Computed values

According to DFT-r2SCAN, Cd2 Si1 Sn1 Sr1 (I4mm, #107) has a ΔH_f of -0.29 eV atom⁻¹.

At the DFT-PBEsol level, Pt2 Zn1 Zr1 (Fm-3m, #225) shows an electronic density of states near the Fermi level (within about 0.2 eV) of 0.502 states/eV per atom, a mean magnitude of the group velocity on the Fermi surface of 6.707 10⁵ m/s, a free-carrier plasma energy averaged over all directions of 5.925 eV and a direction-averaged ρλ of 9.538 10⁻¹⁶ Ω m².